SiO2(101) (α-cristobalite, single SiOH: 4.9 nm⁻²), reacted Hf(OEt)4 (turned into C8H21HfO4 (with H from the slab, on O)), surface coverage 0.61 nm⁻² by r2SCAN on r2SCAN+rVV10 geometries (remark: other products may be lower) → vacuum level (VL) shift due to the adsorbate, referenced to the adsorbate-free surface -0.29 eV